Simulation summary

A neutral Zn-site vacancy (V_Zn) in ordered Cd₀.₇₅Zn₀.₂₅S₀.₅Te₀.₅ in P3m1 (32-atom cell) was studied in BEEF-vdW, where its calculated E_gap (HOMO-LUMO) equals 0.000 eV.

Within SCAN+rVV10, Hf2S in Cmcm (remark: doubtful: the average over energy may be far from the value at the Fermi level itself, and can even change the other way) is found to have a DOS near E_F (about ±0.4 eV) of 0.443 states/eV per atom.

Within HSE12, the Rb₃TaSe₂Po₂ (110) surface in Fmm2 (8.5 Å film) is found to have an ionisation energy of 5.4 eV.

the LaNiGe₃ (100) surface in I4mm (8.7 Å film) was studied in HSE06, where its calculated band gap equals 0.0 eV.

Mg₃AgCu₂ in P4/mmm was studied in MACE-MPA-0 (machine-learned potential), where its G_VRH equals 28.95 GPa, its polycrystalline Young's modulus (Hill) equals 75.27 GPa, its single-crystal elastic constant C11 equals 85.86 GPa, its single-crystal elastic constant C12 equals 50.38 GPa, its single-crystal elastic constant C13 equals 55.18 GPa and its single-crystal elastic constant C33 equals 72.97 GPa.

Within SOGGA, the neutral O interstitial (Oᵢ) in Ta₂NbN₃ in P6₃/mmc (48-atom cell) is found to have a DOS near E_F (about ±0.4 eV) of 0.276 states/eV per atom.

LaScLu₂S₆ in Pmn2₁ was studied in r2SCAN (remark: doubtful), where its average electron effective mass equals 2.26 m_e.

Within v2-sregTM, a film, in (100) orientation, of Ba₃Pd₇In₂ (about 14 Å thick (on the ordered crystal's own axes)) is found to have a calculated band gap of 0.0 eV.

Be replacing Mg (Be_Mg) (site 1 of 2) in ordered Mg₀.₃₇₅Cd₀.₃₇₅Zn₀.₂₅S in P-4 (1 in 6) was studied in r2SCAN, where its energy of substitution equals 1.2 eV.

The (100) surface of Mg4MnSTe4 in I-4 (4.9 Å film) was studied in PBEsol, where its average nearest-neighbor distance equals 2.595 angstrom, its extent of the slab's atomic coordinates along the surface normal equals 3.773 angstrom and its minimum nearest-neighbour distance equals 2.450 angstrom.

Within PBEsol, a (100) film of Fe3Ir8 (about 8 Å thick ({510} on the underlying cubic axes)) is found to have a lattice parameter along the a axis of 3.755 angstrom, a unit-cell parameter b of 9.607 angstrom, an average nearest-neighbor distance of 2.558 angstrom and a thickness t measured between outermost atomic centres of 7.403 angstrom.

Within SevenNet-0 (machine-learned potential), the CoPt₅ (110) surface in P4/mmm (7.7 Å film) is found to have a surface energy σ of 1.9 J/m^2.

Within r2SCAN, a two-dimensional structure of BiSbSeTe₂ (remark: doubtful) is found to have a conduction band minimum below the vacuum level of 4.4 eV.

Within optB88-vdW, ZrReSe₄ in P-1 is found to have a DOS near E_F (about ±0.4 eV) of 0.485 states/eV per atom.

A film, in (110) orientation, of La₅ScZn₄ (about 8 Å thick, with Cu for the outermost Zn) was studied in r2SCAN, where its DOS near E_F (about ±0.2 eV) equals 1.160 states/eV per atom.

Nb₂V₃Fe in P6₃/mmc was studied in PET-OMat-S (machine-learned potential), where its ΔE_f equals -0.1 eV atom⁻¹.

Within HSE06, a sheet of CaTlTeI in R3m (2 layers) (remark: doubtful) is found to have an ionisation energy of 6.4 eV.

Within HISS, the (11-20) surface of YZnAsO in R-3m (9.8 Å film) is found to have a conduction band minimum below the vacuum level of 2.6 eV.

TiNiZnIn in F-43m was studied in PBEsol, where its cell volume per atom equals 15 Å³ per atom.

Within PET-MAD-S 1.6 (machine-learned potential), Ti replacing Mo (Ti_Mo) in ZrNbMoN₃ in P-3m1 (1 in 8) is found to have an energy of substitution of -3.7 eV.

Within r2SCAN, P substituting for In in InN in F-43m (1 in 16) is found to have a lattice parameter along the a axis of 4.957 angstrom, an average bond length at the dopant site (4 nearest neighbors) of 1.699 angstrom and a relative change in volume per atom of -2.518 %.

Within HSE06, Cu replacing Ag (Cu_Ag) (site 2 of 3) in PtAg₅ in P-6m2 (1 in 20) (remark: doubtful) is found to have a DOS near E_F (about ±0.4 eV) of 0.289 states/eV per atom.

the RuCo₄Ni (010) surface in Amm2 (5.0 Å film) was studied in HSE06, where its calculated band gap equals 0.0 eV.

Within r2SCAN, BaPbHfZrO₆ in F-43m (remark: doubtful) is found to have an orientationally averaged effective hole mass (harmonic average) of 1.614 m_e.